* cation-deficient wurtzite Al0.75Sc0.25N with 2.08% of cation sites vacant to compensate Zr on 6.25% of cation sites, (0001) epitaxial film, -3% biaxial strain, alloy modeled by one Al32Sc12Zr3N48 SQS: r²SCAN+rVV10 mean BEC of Al perpendicular to c 2.63 e, mean Z*_∥(Al), parallel to c 2.72 e, mean BEC of Sc perpendicular to c 3.06 e, mean Z*_∥(Sc), parallel to c 3.27 e, mean BEC of Zr perpendicular to c 3.93 e, mean Z*_∥(Zr), parallel to c 4.61 e
* monoclinic (P21/c) ZrO2 with Ce on 12.5% of the cation sites, with the dopants filling adjacent cation planes in turn, normal to the polar phase's b axis, stress-free, Zr28Ce4O64 cell: r²SCAN+rVV10 effective coordination of Ce atoms 6.7, d_mean(Ce), bond length 2.263 Å, effective coordination of Zr atoms 6.7, d_mean(Zr), bond length 2.148 Å, effective coordination of O atoms 3.4, d_mean(O), bond length 2.160 Å
* reaction Ru(EtCp)(dmpd)* + O* → Ru(cyclo[C(CHCH3)CHCHCHCH])(dmpd)* + OH* on Ru(0001) precovered with 7.5 O per nm², 1.59 nm² cell, dmpd: 2,4-dimethylpentadienyl: r²SCAN+rVV10//rev-vdW-DF2 (remark: the same calculation in rev-vdW-DF2 missed its lab check on clean surfaces' barriers; the barrier may be too high, as the path starts above the reactants' lowest state) transition-state energy relative to the separately adsorbed reactants 1.68 eV
* the reaction Al(CH3)3* + TaCl5* → Al(CH3)3Cl* + TaCl4* on Al-terminated Al3Ta(110): RPBE//rev-vdW-DF2 (remark: further bonds break past the saddle) transition-state energy relative to the separately adsorbed reactants 0.79 eV
* N/Ti-terminated TiN(100) with adsorbed Ti(HCl)(NH): rev-vdW-DF2 N-H bond length of the adsorbed species 1.02 Å
* gaseous SiCl3(NCO), name: trichloro(isocyanato)silane: r²SCAN-D4//ωB97X-D3(BJ) (remark: not checked against measurements) IP_vert 10.86 eV, AIE 10.80 eV, electron affinity E(optimized neutral) − E(optimized anion) 0.86 eV, first VDE of the corresponding monoanion 2.97 eV
* thermal ALD of TaSi2 on Si-terminated TaSi2(10-12) from Ta(CH3)3Cl2, then SiCl4, then H2, doses: 10 Pa for 2 s then 100 Pa for 10 s then 100 Pa for 10 s, with 5 s purges: a mean-field microkinetic model on r²SCAN+rVV10//rev-vdW-DF2 (worse than guessing on published processes) (remark: this model missed its lab check; the model has no sink for the precursor's carbon, so any that stays limits growth; saturation is unsure, as dense layers rebuild the surface; no growth of TaSi2, with solid TaC favoured; that may be false, as this functional puts deposition too far uphill; not yet steady) net Si deposition per ALD cycle at 200 °C -0.0055 atoms/nm², net Ta deposition per ALD cycle at 200 °C 0.0062 atoms/nm², net Si deposition per ALD cycle at 300 °C 0.023 atoms/nm², net Ta deposition per ALD cycle at 300 °C 0.038 atoms/nm²
* tetragonal (P42/nmc) HfO2 with N on 3.12% of the anion sites and compensating vacancies on 1.56% of the O sites, clamped to the polar phase's (001) plane at +2% biaxial strain, in its own lowest orientation, Hf32O61N2 cell: r²SCAN+rVV10 (remark: the tetragonal cell is distorted, and is tetragonal only on average) Born effective charge Z* of Hf (average) 5.16 e, Born effective charge Z* of O (average) -2.60 e, Born effective charge Z* of N (average) -3.15 e